Calculated properties

Sr₃Al₂O₆ (tristrontium aluminate) (C2/c) / DD-RSH-CAM with spin-orbit coupling / calculated band gap: 6.81 eV [experimental value: Sr3Al2O6 (Pa-3): band gap = 6.3 eV]
IrW₂Ti₈ (111̄) (C2/m) / r2SCAN / surface energy: 2.18 J/m²
CoNdAsH (P4/nmm) / r2SCAN / volume: 15.2 Å³ per atom
Mn₈NbHf₃ (011̄1) (P3m1) / r2SCAN / surface energy: 2.29 J/m²
MgRb₂O₂ (Ibam) / HSE06 / calculated least direct gap: 4.52 eV / calculated band gap with spin-orbit coupling: 4.11 eV
Pt(CH₅N)₂(C₅H₆ON₃)₂·4H₂O (P1̄) / r²SCAN+rVV10 / density: 2.06 g/cm³ / energy above competing phases: 111 meV/atom / cohesive energy: 4.33 eV/atom
Sc4Sb3Se (Cmmm), (010) surface / r2SCAN / adsorption energy of whole NH3 in r2SCAN: -1.08 eV
Cu₂Hf₃Ge₃ (130) (Cmcm) / RPBE / adsorption energy of whole N2 in RPBE: -1.59 eV
In32RhS31 (P1) / r2SCAN / calculated band gap: 0.53 eV
Sc₂YN₃ (P3̄m1), phosphorus in an interstitial position / a hydrogen-like model (on r²SCAN's band mass) (remark: a hydrogen-like estimate) / defect's donor level, below the conduction-band bottom: 0.00 eV / defect's deepest level, from the nearer band edge: 0.03 eV
Lu2Fe2Ge2C (C2/m) / r2SCAN / net moment: 0.00 μB per atom
ThMgAu2 (Fm-3m) / r2SCAN / density: 12.04 g/cm³ / energy above competing phases: 11 meV/atom / cohesive energy: 4.32 eV/atom / states at Fermi level: 0.48 per eV per atom
CuY₂O₄ (311) (Cmce) / r2SCAN / ionization potential: 5.43 eV
CdRb₂GeTe₄ (I4̄2m) / r2SCAN / energy of formation: -0.74 eV per atom
SnSc₅ (Cmmm) / r2SCAN / bulk modulus: 65 GPa
VO(AsO₄) (vanadyl arsenate) (P2₁/c), start: r²SCAN / GW (G0W0@r²SCAN) / calculated band gap: 4.38 eV